* low-density amorphous InGaZnO4 (4.75 g/cm³), Zn atom (bonded to 4 O; 2.87 Å from the defect) at an O vacancy holding two H (charge +2; as one H on metal and a hydroxyl; the missing O was bonded to 1 In and 3 Zn; nearest metals Zn at 1.9 Å, In at 1.9 Å, Zn at 2.0 Å, Zn at 3.1 Å and Zn at 3.2 Å): HSE06 on r²SCAN geometries (remark: such values missed their lab check; a learned potential made the glass) ⁶⁷Zn NMR quadrupolar coupling parameter C_Q -7.2 MHz